Computed values

We ran DFT (PBEsol) on a neutral vacant germanium site (VGe) (next to 1 Ge and 3 Si) in Ge2Si5 (No. 12) (42-site supercell, μ_Si at the Si-rich limit) and found that its formation energy is 3.14 eV.